Relaxed structures from a DFT study of SiMe3(NMe2) adsorbed on α-cristobalite SiO2(101) with 4.9 OCH3 per nm²

They can include metastable forms and reference structures, such as a clean host or a free molecule. Learned potentials proposed many of the starting structures, and made any amorphous part.

A slab (C13H47NO64Si33), relaxed in r2SCAN+rVV10 with the first 40 atoms held:
158
Lattice="12.8567 0 0 -2.0524 12.6918 0 0 0 31" pbc="T T F"
H 7.08 2.814 5
H 3.353 5.987 5
H -0.375 9.16 5
H 8.755 12.333 5
H 1.73 0.184 5.474
H 10.859 3.357 5.474
H 7.132 6.53 5.474
H 3.405 9.703 5.474
O 5.86 1.102 6.332
O 2.133 4.275 6.332
O 11.262 7.448 6.332
O 7.535 10.621 6.332
Si 6.589 2.542 6.355
Si 2.862 5.715 6.355
Si -0.866 8.888 6.355
Si 8.264 12.061 6.355
Si 2.254 0.294 6.843
O 9.267 0.518 6.773
Si 11.383 3.467 6.843
O 5.539 3.691 6.773
Si 7.656 6.64 6.843
O 1.812 6.864 6.773
Si 3.929 9.813 6.843
O 10.941 10.037 6.773
O 0 2.816 6.898
O 9.129 5.989 6.898
O 5.402 9.162 6.898
O 1.675 12.335 6.898
Si 5.232 0.017 7.345
O 2.383 1.84 7.29
Si 1.505 3.19 7.345
O 11.512 5.013 7.29
Si 10.634 6.363 7.345
O 7.785 8.186 7.29
Si 6.907 9.536 7.345
O 4.058 11.358 7.29
O 7.806 2.577 7.414
O 4.078 5.75 7.414
O 0.351 8.923 7.414
O 9.48 12.096 7.414
Si 9.101 1.718 7.84
Si 5.38 4.893 7.846
Si 1.647 8.064 7.838
Si 10.779 11.237 7.846
O 10.408 2.67 7.867
O 6.679 5.852 7.864
O 2.952 9.018 7.866
O -0.776 12.195 7.865
O 5.255 0.651 8.835
O 1.537 3.819 8.835
O 10.654 6.983 8.839
O 6.949 10.183 8.824
O 8.874 1.105 9.314
O 5.219 4.297 9.336
O 1.43 7.442 9.308
O 10.602 10.64 9.335
Si 4.723 0.389 10.336
O 0.252 2.122 10.339
Si 1.002 3.554 10.333
Si 10.131 6.724 10.345
O 5.67 8.477 10.313
Si 6.405 9.914 10.317
O 1.909 11.656 10.341
O 9.395 5.288 10.385
O 5.355 11.061 10.735
O 10.995 0.57 10.801
Si 9.526 1.245 10.782
O 3.689 1.549 10.774
Si 5.83 4.476 10.824
O -0.032 4.715 10.763
O 3.564 6.932 10.796
Si 2.097 7.603 10.767
O 9.097 7.885 10.774
Si -1.634 10.793 10.821
O 7.296 3.816 10.945
O -0.161 10.142 10.907
O 9.692 2.795 11.198
O 5.965 6.032 11.237
O 2.253 9.161 11.157
O -1.514 12.351 11.246
Si 12.478 0.991 11.291
Si 5.049 7.36 11.287
Si 1.364 10.499 11.322
O 5.953 0.431 11.381
O 2.219 3.592 11.391
Si 8.822 4.147 11.377
O 11.374 6.794 11.378
O 7.629 9.968 11.369
O 8.575 0.478 11.837
Si 3.537 2.763 11.838
O 4.82 3.74 11.839
Si -0.193 5.934 11.82
O 1.143 6.853 11.831
Si 8.91 9.102 11.829
O 10.242 10.027 11.847
Si 5.183 12.252 11.822
O 12.443 1.596 12.798
O 5.015 7.985 12.781
O 1.48 11.02 12.849
O 8.927 4.65 12.908
H 2.225 0.572 13.17
O -0.461 5.431 13.331
O 8.606 8.6 13.332
O 4.904 11.703 13.312
O 3.426 2.274 13.365
H 10.389 3.323 13.582
H 10.869 0.602 13.735
H 0.529 3.654 13.743
H 9.692 6.862 13.683
H 2.921 9.81 13.733
H 6.023 9.991 13.709
H 6.593 3.354 13.809
H 3.487 7.049 13.842
C 11.928 0.837 13.888
C 2.641 1.237 13.929
H 7.586 1.893 13.863
C 4.567 7.224 13.898
C 1.927 10.216 13.936
H 5.823 1.773 13.974
C 9.65 4.026 13.972
H 1.484 5.129 14.029
H 5.082 6.261 13.952
H 10.432 12.595 14.014
C 0.485 4.687 14.094
C 9.548 7.858 14.105
H 10.511 8.374 14.149
H 1.229 9.395 14.129
C 5.868 11.001 14.095
H 6.827 11.529 14.104
C 6.69 2.373 14.277
H 1.826 1.675 14.51
H 10.174 4.804 14.525
H 3.28 0.646 14.588
H 8.954 3.512 14.636
H 12.028 1.438 14.792
H 7.228 5.485 14.845
H 4.791 7.792 14.801
H 1.981 10.855 14.818
H 4.196 4.17 14.942
H 0.159 4.704 15.134
H 9.144 7.761 15.112
H 5.486 10.947 15.115
N 6.796 2.499 15.721
C 7.126 5.411 15.931
H 7.822 0.695 16.007
C 4.34 4.186 16.025
H 6.068 0.547 16.14
H 8.135 5.373 16.348
H 6.654 6.334 16.281
C 6.92 1.21 16.362
H 3.71 3.393 16.438
H 3.971 5.142 16.408
Si 6.142 3.912 16.475
H 7 1.317 17.444
C 6.291 3.726 18.33
H 7.32 3.53 18.637
H 5.662 2.922 18.719
H 5.973 4.651 18.817

A slab (C13H47NO64Si33), relaxed in r2SCAN+rVV10 with the first 40 atoms held:
158
Lattice="12.8567 0 0 -2.0524 12.6918 0 0 0 31" pbc="T T F"
H 7.08 2.814 5
H 3.353 5.987 5
H -0.375 9.16 5
H 8.755 12.333 5
H 1.73 0.184 5.474
H 10.859 3.357 5.474
H 7.132 6.53 5.474
H 3.405 9.703 5.474
O 5.86 1.102 6.332
O 2.133 4.275 6.332
O 11.262 7.448 6.332
O 7.535 10.621 6.332
Si 6.589 2.542 6.355
Si 2.862 5.715 6.355
Si -0.866 8.888 6.355
Si 8.264 12.061 6.355
Si 2.254 0.294 6.843
O 9.267 0.518 6.773
Si 11.383 3.467 6.843
O 5.539 3.691 6.773
Si 7.656 6.64 6.843
O 1.812 6.864 6.773
Si 3.929 9.813 6.843
O 10.941 10.037 6.773
O 0 2.816 6.898
O 9.129 5.989 6.898
O 5.402 9.162 6.898
O 1.675 12.335 6.898
Si 5.232 0.017 7.345
O 2.383 1.84 7.29
Si 1.505 3.19 7.345
O 11.512 5.013 7.29
Si 10.634 6.363 7.345
O 7.785 8.186 7.29
Si 6.907 9.536 7.345
O 4.058 11.358 7.29
O 7.806 2.577 7.414
O 4.078 5.75 7.414
O 0.351 8.923 7.414
O 9.48 12.096 7.414
Si 9.102 1.719 7.841
Si 5.376 4.89 7.841
Si 1.652 8.065 7.849
Si 10.778 11.238 7.842
O 10.408 2.672 7.867
O 6.679 5.846 7.866
O 2.954 9.022 7.863
O -0.775 12.192 7.867
O 5.268 0.652 8.832
O 1.537 3.822 8.833
O 10.665 6.999 8.832
O 6.935 10.162 8.836
O 8.889 1.117 9.322
O 5.174 4.261 9.311
O 1.482 7.48 9.343
O 10.565 10.641 9.324
Si 4.721 0.37 10.324
O 0.257 2.111 10.324
Si 0.994 3.549 10.327
O 9.342 5.296 10.294
Si 10.103 6.721 10.318
O 5.613 8.481 10.339
Si 6.38 9.902 10.328
O 1.958 11.611 10.308
O 3.674 1.523 10.748
O 9.071 7.883 10.746
O 5.362 11.079 10.744
Si 9.523 1.274 10.797
Si 5.805 4.424 10.788
O -0.049 4.702 10.751
Si 2.074 7.641 10.842
Si -1.671 10.795 10.805
O 10.988 0.598 10.85
O 7.275 3.761 10.867
O -0.198 10.142 10.873
O 3.545 6.99 10.966
O 9.682 2.828 11.212
O 5.952 5.987 11.164
O -1.537 12.344 11.245
Si 12.488 1.003 11.307
Si 8.781 4.168 11.299
Si 5.08 7.335 11.344
O 2.185 9.192 11.278
Si 1.302 10.546 11.332
O 5.935 0.432 11.392
O 2.213 3.588 11.386
O 11.316 6.748 11.384
O 7.6 9.94 11.387
O 8.552 0.524 11.844
Si 3.508 2.729 11.82
O 4.83 3.669 11.828
Si -0.237 5.906 11.821
O 1.076 6.85 11.834
Si 8.893 9.082 11.821
O 10.216 10.019 11.838
Si 5.18 12.272 11.825
O 12.504 1.624 12.805
O 8.849 4.77 12.802
O 1.32 11.219 12.799
O 5.26 7.862 12.864
O 3.246 2.205 13.324
O -0.514 5.377 13.323
O 8.625 8.556 13.325
O 4.925 11.736 13.328
H -0.578 10.64 13.463
H 6.492 6.346 13.597
H 0.645 3.698 13.744
H 9.794 6.881 13.726
H 4.461 0.576 13.78
H 5.996 10.014 13.777
C 0.302 11.2 13.793
H 10.844 0.946 13.857
C 11.938 0.932 13.91
H 10.186 3.664 13.938
C 5.771 7.089 13.946
H 1.354 8.426 13.941
H 6.913 11.529 13.94
H 10.224 12.583 13.947
H 8.492 3.101 14.008
C 9.14 3.982 13.953
H 0.005 12.231 14.002
C 4.261 1.593 14.121
H 5.189 2.171 14.086
C 0.48 4.715 14.106
H 1.426 5.264 14.083
C 9.614 7.887 14.107
H 10.556 8.444 14.107
C 5.934 11.061 14.08
H 2.839 9.337 14.237
H 4.952 6.588 14.471
H 2.799 7.585 14.507
H 6.279 7.767 14.631
C 2.22 8.517 14.608
H 0.691 10.733 14.699
H 12.256 1.439 14.822
H 8.968 4.603 14.832
H 3.9 1.563 15.149
H 0.119 4.682 15.135
H 9.239 7.827 15.129
H 5.659 11.122 15.133
H 3.223 11.434 15.266
H 0.109 7.509 15.786
N 1.784 8.754 15.972
H 4.999 8.905 16.169
C 2.95 11.421 16.324
H 2.002 11.955 16.427
H 1.506 6.711 16.515
C 0.961 7.668 16.461
H 3.711 11.991 16.866
Si 2.805 9.691 17.015
C 4.524 8.951 17.151
H 0.567 7.891 17.452
H 4.491 7.934 17.55
H 5.171 9.544 17.803
C 2.023 9.754 18.712
H 0.991 10.107 18.666
H 2.028 8.783 19.211
H 2.581 10.448 19.346

A slab (C13H47NO64Si33), relaxed in r2SCAN+rVV10 with the first 40 atoms held:
158
Lattice="12.8567 0 0 -2.0524 12.6918 0 0 0 31" pbc="T T F"
H 7.08 2.814 5
H 3.353 5.987 5
H -0.375 9.16 5
H 8.755 12.333 5
H 1.73 0.184 5.474
H 10.859 3.357 5.474
H 7.132 6.53 5.474
H 3.405 9.703 5.474
O 5.86 1.102 6.332
O 2.133 4.275 6.332
O 11.262 7.448 6.332
O 7.535 10.621 6.332
Si 6.589 2.542 6.355
Si 2.862 5.715 6.355
Si -0.866 8.888 6.355
Si 8.264 12.061 6.355
Si 2.254 0.294 6.843
O 9.267 0.518 6.773
Si 11.383 3.467 6.843
O 5.539 3.691 6.773
Si 7.656 6.64 6.843
O 1.812 6.864 6.773
Si 3.929 9.813 6.843
O 10.941 10.037 6.773
O 0 2.816 6.898
O 9.129 5.989 6.898
O 5.402 9.162 6.898
O 1.675 12.335 6.898
Si 5.232 0.017 7.345
O 2.383 1.84 7.29
Si 1.505 3.19 7.345
O 11.512 5.013 7.29
Si 10.634 6.363 7.345
O 7.785 8.186 7.29
Si 6.907 9.536 7.345
O 4.058 11.358 7.29
O 7.806 2.577 7.414
O 4.078 5.75 7.414
O 0.351 8.923 7.414
O 9.48 12.096 7.414
Si 9.101 1.717 7.84
Si 5.38 4.893 7.845
Si 1.648 8.064 7.838
Si 10.78 11.237 7.846
O 10.408 2.67 7.867
O 6.679 5.852 7.864
O 2.952 9.018 7.867
O -0.776 12.196 7.865
O 5.257 0.653 8.834
O 1.538 3.819 8.835
O 10.655 6.984 8.838
O 6.948 10.18 8.825
O 8.873 1.102 9.312
O 5.22 4.297 9.335
O 1.43 7.445 9.31
O 10.603 10.64 9.335
Si 4.726 0.382 10.335
O 0.254 2.119 10.335
Si 1.004 3.55 10.333
Si 10.133 6.722 10.344
O 5.681 8.47 10.321
Si 6.409 9.91 10.32
O 1.918 11.647 10.329
O 9.398 5.286 10.38
O 5.356 11.054 10.739
O 10.997 0.566 10.795
Si 9.528 1.241 10.779
O 3.688 1.537 10.778
Si 5.832 4.471 10.823
O -0.03 4.71 10.767
O 3.566 6.931 10.793
Si 2.098 7.602 10.769
O 9.099 7.883 10.775
Si -1.631 10.792 10.82
O 7.3 3.814 10.942
O -0.157 10.143 10.904
O 9.695 2.791 11.194
O 5.963 6.025 11.244
O 2.254 9.158 11.168
O -1.512 12.35 11.248
Si 12.479 0.989 11.287
Si 5.049 7.355 11.291
Si 1.368 10.5 11.32
O 5.956 0.426 11.381
O 2.221 3.583 11.391
Si 8.826 4.144 11.373
O 11.377 6.791 11.376
O 7.635 9.969 11.369
O 8.579 0.473 11.834
Si 3.538 2.754 11.839
O 4.824 3.728 11.835
Si -0.191 5.931 11.821
O 1.145 6.848 11.831
Si 8.915 9.1 11.83
O 10.248 10.023 11.847
Si 5.187 12.248 11.822
O 12.439 1.598 12.793
O 5.007 7.978 12.787
O 1.483 11.039 12.84
O 8.935 4.648 12.903
H 2.219 0.575 13.184
O -0.461 5.432 13.332
O 8.613 8.599 13.333
O 4.91 11.703 13.315
O 3.43 2.27 13.368
H 10.404 3.325 13.57
H 10.863 0.609 13.732
H 0.524 3.65 13.738
H 9.681 6.853 13.694
H 2.923 9.836 13.733
H 6.02 9.989 13.721
H 7.591 1.903 13.812
H 6.54 3.324 13.78
H 3.408 7.115 13.804
C 11.922 0.842 13.884
C 2.628 1.249 13.938
H 4.958 6.245 13.947
C 4.494 7.233 13.887
C 1.938 10.259 13.941
H 5.842 1.72 14.022
C 9.658 4.019 13.964
H 1.482 5.122 14.035
H 10.425 12.599 14.013
C 0.482 4.682 14.094
C 9.559 7.858 14.102
H 10.531 8.361 14.118
C 5.877 11.003 14.097
H 6.838 11.525 14.091
H 1.233 9.453 14.167
C 6.7 2.359 14.264
H 1.809 1.703 14.5
H 10.176 4.797 14.525
H 3.253 0.667 14.617
H 8.964 3.496 14.623
H 7.191 5.5 14.749
H 12.023 1.445 14.787
H 4.724 7.783 14.8
H 2.015 10.92 14.804
H 4.198 4.093 15
H 0.152 4.694 15.134
H 9.173 7.786 15.118
H 5.503 10.964 15.12
N 6.881 2.524 15.696
C 7.123 5.45 15.839
H 8.001 0.773 15.963
C 4.387 4.132 16.076
H 6.266 0.554 16.201
H 8.146 5.457 16.225
H 6.632 6.365 16.181
C 7.098 1.259 16.358
H 3.804 3.325 16.528
Si 6.215 3.932 16.452
H 3.999 5.08 16.46
H 7.234 1.396 17.431
C 6.454 3.787 18.301
H 7.503 3.632 18.564
H 5.872 2.971 18.734
H 6.129 4.711 18.784

A slab (C13H47NO64Si33), relaxed in r2SCAN+rVV10 with the first 40 atoms held:
158
Lattice="12.8567 0 0 -2.0524 12.6918 0 0 0 31" pbc="T T F"
H 7.08 2.814 5
H 3.353 5.987 5
H -0.375 9.16 5
H 8.755 12.333 5
H 1.73 0.184 5.474
H 10.859 3.357 5.474
H 7.132 6.53 5.474
H 3.405 9.703 5.474
O 5.86 1.102 6.332
O 2.133 4.275 6.332
O 11.262 7.448 6.332
O 7.535 10.621 6.332
Si 6.589 2.542 6.355
Si 2.862 5.715 6.355
Si -0.866 8.888 6.355
Si 8.264 12.061 6.355
Si 2.254 0.294 6.843
O 9.267 0.518 6.773
Si 11.383 3.467 6.843
O 5.539 3.691 6.773
Si 7.656 6.64 6.843
O 1.812 6.864 6.773
Si 3.929 9.813 6.843
O 10.941 10.037 6.773
O 0 2.816 6.898
O 9.129 5.989 6.898
O 5.402 9.162 6.898
O 1.675 12.335 6.898
Si 5.232 0.017 7.345
O 2.383 1.84 7.29
Si 1.505 3.19 7.345
O 11.512 5.013 7.29
Si 10.634 6.363 7.345
O 7.785 8.186 7.29
Si 6.907 9.536 7.345
O 4.058 11.358 7.29
O 7.806 2.577 7.414
O 4.078 5.75 7.414
O 0.351 8.923 7.414
O 9.48 12.096 7.414
Si 9.103 1.716 7.841
Si 1.647 8.066 7.839
Si 10.778 11.237 7.843
O 10.405 2.673 7.866
Si 5.379 4.892 7.85
O 6.679 5.85 7.864
O 2.954 9.017 7.867
O -0.775 12.193 7.865
O 5.269 0.656 8.829
O 1.539 3.824 8.832
O 10.657 6.991 8.835
O 6.943 10.175 8.83
O 8.903 1.082 9.31
O 5.211 4.307 9.347
O 1.416 7.476 9.321
O 10.582 10.634 9.326
Si 4.708 0.386 10.317
O 0.189 2.144 10.297
Si 0.967 3.56 10.318
Si 10.104 6.746 10.331
O 5.678 8.469 10.331
Si 6.399 9.914 10.326
O 1.9 11.649 10.296
O 9.326 5.331 10.353
O 3.677 1.553 10.731
O -0.053 4.736 10.732
O 9.092 7.93 10.744
O 5.352 11.068 10.74
Si 9.526 1.258 10.789
Si 5.795 4.473 10.849
O 3.527 6.963 10.815
Si 2.057 7.629 10.792
Si -1.647 10.806 10.805
O 10.993 0.591 10.888
O -0.181 10.135 10.882
O 7.267 3.826 10.984
O 9.678 2.825 11.14
O 2.211 9.179 11.229
O -1.496 12.367 11.197
Si 12.503 1.006 11.302
Si 8.807 4.169 11.346
O 5.901 6.026 11.281
Si 5.014 7.377 11.309
Si 1.329 10.532 11.309
O 5.92 0.421 11.385
O 2.174 3.579 11.392
O 11.329 6.784 11.386
O 7.614 9.98 11.389
O 8.538 0.523 11.834
Si 3.484 2.739 11.818
O 4.791 3.696 11.849
Si -0.232 5.929 11.815
O 1.093 6.865 11.838
Si 8.909 9.123 11.826
O 10.229 10.063 11.849
Si 5.17 12.266 11.818
O 12.589 1.605 12.806
O 4.962 8.028 12.792
O 1.403 11.155 12.802
O 9.007 4.668 12.874
O 3.222 2.187 13.314
O -0.497 5.391 13.315
O 8.635 8.589 13.325
O 4.895 11.73 13.317
H 10.37 3.248 13.564
H 4.405 0.53 13.737
H 9.724 6.867 13.743
H 3.119 7.739 13.706
H 0.648 3.714 13.768
H 4.224 6.346 13.792
C 4.165 7.438 13.817
H 6.003 10.027 13.768
H 0.979 0.342 13.884
C 9.536 3.857 13.92
C -0.009 0.804 13.956
H 5.176 2.104 14.043
H 1.468 5.272 14.007
H 10.593 8.397 14.022
H 1.091 9.446 13.965
C 1.638 10.394 13.98
H 6.844 11.571 14.049
H 12.089 0.024 14.073
C 4.235 1.548 14.091
C 0.513 4.747 14.092
C 9.623 7.897 14.091
H 2.707 10.196 14.088
C 5.88 11.058 14.104
H 8.756 3.209 14.332
H 6.796 6.642 14.266
H 6.279 4.963 14.45
H 9.901 4.522 14.703
H -0.034 1.459 14.827
H 4.545 7.771 14.783
H 1.295 10.983 14.832
H 3.855 4.249 14.985
C 6.784 5.79 14.957
H 3.893 1.525 15.126
H 0.192 4.765 15.134
H 7.827 5.491 15.121
H 9.293 7.897 15.129
H 5.534 11.064 15.138
C 3.641 4.553 16.012
H 3.003 5.439 15.971
H 6.48 2.937 16.21
N 6.117 6.13 16.201
H 6.78 8.118 16.194
H 3.06 3.745 16.468
C 6.755 7.246 16.862
Si 5.187 4.913 17.003
H 7.798 7.03 17.147
C 6.158 3.317 17.183
H 5.558 2.534 17.655
H 7.054 3.463 17.793
H 6.212 7.53 17.763
H 4.134 6.479 18.629
C 4.696 5.544 18.692
H 4.054 4.81 19.184
H 5.559 5.712 19.34

A slab (C13H47NO64Si33), relaxed in r2SCAN+rVV10 with the first 40 atoms held:
158
Lattice="12.8567 0 0 -2.0524 12.6918 0 0 0 31" pbc="T T F"
H 7.08 2.814 5
H 3.353 5.987 5
H -0.375 9.16 5
H 8.755 12.333 5
H 1.73 0.184 5.474
H 10.859 3.357 5.474
H 7.132 6.53 5.474
H 3.405 9.703 5.474
O 5.86 1.102 6.332
O 2.133 4.275 6.332
O 11.262 7.448 6.332
O 7.535 10.621 6.332
Si 6.589 2.542 6.355
Si 2.862 5.715 6.355
Si -0.866 8.888 6.355
Si 8.264 12.061 6.355
Si 2.254 0.294 6.843
O 9.267 0.518 6.773
Si 11.383 3.467 6.843
O 5.539 3.691 6.773
Si 7.656 6.64 6.843
O 1.812 6.864 6.773
Si 3.929 9.813 6.843
O 10.941 10.037 6.773
O 0 2.816 6.898
O 9.129 5.989 6.898
O 5.402 9.162 6.898
O 1.675 12.335 6.898
Si 5.232 0.017 7.345
O 2.383 1.84 7.29
Si 1.505 3.19 7.345
O 11.512 5.013 7.29
Si 10.634 6.363 7.345
O 7.785 8.186 7.29
Si 6.907 9.536 7.345
O 4.058 11.358 7.29
O 7.806 2.577 7.414
O 4.078 5.75 7.414
O 0.351 8.923 7.414
O 9.48 12.096 7.414
Si 9.106 1.719 7.841
Si 5.378 4.892 7.844
Si 1.649 8.064 7.845
Si 10.778 11.237 7.844
O 10.407 2.676 7.865
O 6.679 5.848 7.864
O 2.952 9.02 7.865
O -0.775 12.193 7.865
O 5.259 0.651 8.832
O 1.528 3.83 8.831
O 10.659 7.018 8.821
O 6.929 10.156 8.838
O 8.92 1.106 9.32
O 5.195 4.283 9.327
O 1.453 7.46 9.328
O 10.581 10.635 9.327
Si 4.697 0.397 10.322
O 0.211 2.148 10.321
Si 0.97 3.574 10.323
O 9.321 5.351 10.302
Si 10.094 6.77 10.31
Si 6.378 9.931 10.338
O 1.882 11.665 10.325
O 5.611 8.513 10.394
O 3.671 1.569 10.737
O 9.073 7.945 10.728
O 5.366 11.125 10.727
Si 9.538 1.303 10.799
Si 5.805 4.47 10.812
O -0.06 4.737 10.753
Si 2.063 7.622 10.816
Si -1.653 10.805 10.809
O 10.999 0.628 10.917
O 7.274 3.807 10.928
O 3.532 6.964 10.91
O -0.189 10.134 10.894
O 9.695 2.869 11.159
O 5.94 6.029 11.198
O 2.213 9.183 11.215
O -1.498 12.365 11.198
Si 12.518 1.013 11.327
Si 8.797 4.205 11.306
Si 1.323 10.525 11.32
O 5.909 0.444 11.39
O 2.192 3.621 11.383
O 11.318 6.811 11.361
Si 5.037 7.362 11.368
O 7.6 9.991 11.395
O 8.531 0.586 11.836
Si 3.493 2.769 11.811
O 4.811 3.712 11.837
Si -0.261 5.941 11.82
O 1.063 6.876 11.843
Si 8.894 9.128 11.821
Si 5.177 12.313 11.812
O 10.217 10.066 11.85
O -0.231 1.591 12.836
O 8.953 4.781 12.81
O 1.408 11.106 12.832
O 5.088 7.864 12.897
O 3.213 2.235 13.312
O -0.617 5.416 13.303
O 8.617 8.58 13.316
O 4.939 11.774 13.317
H 4.35 0.511 13.596
H 0.861 3.951 13.564
H 1.039 0.2 13.725
H 3.072 5.572 13.657
H 9.801 6.912 13.704
H 10.012 3.276 13.775
H 2.701 9.819 13.825
H 6.234 10.226 13.823
C 0.194 0.847 13.971
C 9.191 3.974 13.956
H 5.968 4.885 13.96
C 1.735 10.309 13.965
H 6.915 11.863 13.982
C 4.177 1.486 14.053
H 5.127 2.027 14.115
C 0.165 4.568 14.135
C 9.607 7.912 14.097
H 10.542 8.479 14.11
H 0.966 9.552 14.148
C 6.013 11.257 14.105
H 8.291 3.416 14.231
H 7.176 6.15 14.189
H 2.424 7.114 14.21
H 12.228 0.24 14.36
C 3.193 6.362 14.403
Si 4.901 7.091 14.363
C 6.21 5.78 14.538
H 0.51 1.559 14.735
H -0.517 3.907 14.674
H 9.461 4.637 14.778
H 0.726 5.173 14.85
H 1.795 10.972 14.829
H 3.782 1.345 15.059
H 9.224 7.834 15.115
H 5.702 11.287 15.148
H 3.023 5.933 15.392
H 6.305 5.49 15.588
H 4.403 9.182 15.62
C 5.092 8.342 15.726
H 6.108 8.738 15.774
H 3.272 3.665 15.953
H 5.002 3.516 16.271
C 4.026 3.645 16.742
H 4.875 7.842 16.675
H 1.929 5.104 17.324
H 3.834 2.766 17.386
N 4.002 4.89 17.486
H 6.023 4.796 18.004
C 2.702 5.1 18.095
C 5.051 4.919 18.485
H 2.684 6.064 18.607
H 2.448 4.313 18.829
H 5.043 5.88 19.003
H 4.939 4.12 19.241

A slab (C13H47NO64Si33), relaxed in r2SCAN+rVV10 with the first 40 atoms held:
158
Lattice="12.8567 0 0 -2.0524 12.6918 0 0 0 31" pbc="T T F"
H 7.08 2.814 5
H 3.353 5.987 5
H -0.375 9.16 5
H 8.755 12.333 5
H 1.73 0.184 5.474
H 10.859 3.357 5.474
H 7.132 6.53 5.474
H 3.405 9.703 5.474
O 5.86 1.102 6.332
O 2.133 4.275 6.332
O 11.262 7.448 6.332
O 7.535 10.621 6.332
Si 6.589 2.542 6.355
Si 2.862 5.715 6.355
Si -0.866 8.888 6.355
Si 8.264 12.061 6.355
Si 2.254 0.294 6.843
O 9.267 0.518 6.773
Si 11.383 3.467 6.843
O 5.539 3.691 6.773
Si 7.656 6.64 6.843
O 1.812 6.864 6.773
Si 3.929 9.813 6.843
O 10.941 10.037 6.773
O 0 2.816 6.898
O 9.129 5.989 6.898
O 5.402 9.162 6.898
O 1.675 12.335 6.898
Si 5.232 0.017 7.345
O 2.383 1.84 7.29
Si 1.505 3.19 7.345
O 11.512 5.013 7.29
Si 10.634 6.363 7.345
O 7.785 8.186 7.29
Si 6.907 9.536 7.345
O 4.058 11.358 7.29
O 7.806 2.577 7.414
O 4.078 5.75 7.414
O 0.351 8.923 7.414
O 9.48 12.096 7.414
Si 9.104 1.716 7.84
Si 5.377 4.892 7.846
Si 1.649 8.063 7.842
Si 10.78 11.24 7.84
O 10.405 2.675 7.865
O 6.68 5.847 7.865
O 2.951 9.019 7.865
O -0.775 12.196 7.863
O 5.248 0.646 8.834
O 1.537 3.838 8.826
O 10.651 6.97 8.844
O 6.947 10.182 8.828
O 8.911 1.083 9.31
O 5.19 4.304 9.337
O 1.445 7.45 9.32
O 10.599 10.641 9.323
Si 4.692 0.419 10.331
O 0.173 2.205 10.32
Si 0.962 3.614 10.315
O 5.603 8.513 10.29
Si 6.374 9.934 10.315
O 9.303 5.385 10.445
Si 10.099 6.784 10.351
O 1.854 11.701 10.375
O 3.682 1.61 10.734
O -0.05 4.805 10.712
O 9.105 7.998 10.713
O 5.35 11.114 10.719
Si 9.533 1.286 10.787
Si 5.795 4.488 10.826
Si 2.073 7.638 10.796
Si -1.651 10.853 10.805
O 11 0.62 10.902
O 7.255 3.81 10.936
O 3.536 6.962 10.883
O -0.2 10.157 10.935
O 9.681 2.857 11.118
O 5.941 6.049 11.222
O 2.228 9.204 11.154
O -1.474 12.42 11.162
Si 12.509 1.045 11.308
Si 5.042 7.392 11.302
Si 1.322 10.527 11.345
O 5.919 0.463 11.382
O 2.174 3.647 11.383
Si 8.776 4.174 11.364
O 11.325 6.839 11.405
O 7.568 9.967 11.402
O 8.539 0.561 11.834
Si 3.476 2.799 11.814
Si -0.234 5.976 11.818
Si 8.906 9.162 11.821
O 10.171 10.175 11.835
Si 5.17 12.305 11.804
O 4.789 3.749 11.854
O 1.087 6.918 11.854
O -0.249 1.615 12.823
O 5.108 8.034 12.786
O 8.889 4.576 12.931
O 1.429 11.018 12.884
O 3.191 2.252 13.309
O -0.504 5.411 13.307
O 8.748 8.571 13.302
O 4.898 11.767 13.303
H 4.045 0.391 13.657
H 2.962 9.855 13.68
H 10.142 3.133 13.752
H 0.718 3.793 13.774
H -1.051 8.548 13.799
H 6.065 10.109 13.768
H 0.949 0.267 13.857
H 5.145 1.768 13.886
H 8.398 2.789 13.897
C 9.157 3.578 13.916
H 4.244 6.48 13.897
C 1.971 10.231 13.944
C -0.007 0.789 13.956
C 4.117 1.419 14.013
C 5.046 7.22 13.959
H 12.049 0.053 14.086
C 0.5 4.806 14.119
H 1.42 5.397 14.106
H 5.994 6.7 14.107
C 5.895 11.135 14.102
H 6.838 11.687 14.057
H 1.309 9.394 14.179
H -1.498 10.176 14.311
H 5.592 4.05 14.412
C 11.293 9.119 14.577
H 10.146 6.155 14.664
H 0.029 1.433 14.835
H 4.855 7.869 14.813
Si 9.535 8.525 14.757
H 2.057 10.875 14.819
H 9.143 4.061 14.891
H 3.859 1.461 15.072
H 0.118 4.768 15.14
H 5.539 11.128 15.133
H 3.357 4.087 15.22
H 8.52 6.354 15.323
C 9.533 6.762 15.334
C 5.945 4.236 15.428
H 6.891 4.776 15.366
H -1.022 8.968 15.515
H 8.57 10.652 15.597
H 6.14 3.261 15.915
C 8.578 9.612 15.932
H 7.54 9.278 16.01
C 3.697 4.35 16.224
N 4.973 5.033 16.151
H 9.93 6.673 16.348
H 2.953 5.001 16.689
H 3.753 3.417 16.819
H 9.011 9.59 16.935
H 6.398 5.929 17.386
C 5.46 5.377 17.471
H 4.731 6.009 17.981
H 5.642 4.485 18.101
